Crystal	Symmetry	Theory	K0 [GPa]
rhombohedral PdRhF6	R-3	r2SCAN meta-GGA	55
orthorhombic CaNi2O4	Pbcm	r2SCAN+U	147